We ran BLYP on MoO2 [Fm-3m] and found that its largest spin moment on one atom is 1.761 μB.
We ran r²SCAN0 on iron(II) pyrophosphate (Fe2P2O7) [P21/c, #14] and found that its largest spin moment on one atom is 3.739 μB.